DFT results

## alpha-cristobalite SiO2 (101) surface carrying 4.9 × 10¹⁴ single silanols/cm², band of the bend of SH bonded to Hf (mixed with the torsion of OH bonded to Si; one mode per cell) at the reacting site after the step O-HfBr3* + H2S → O-HfBr2(SH)* + HBr (earlier: HfBr4 binds at O-H and loses Br as HBr), 1.6 nm² supercell
r2SCAN+rVV10 results
remark: the product may have lower forms
contribution of the assigned motion to the band: 69 %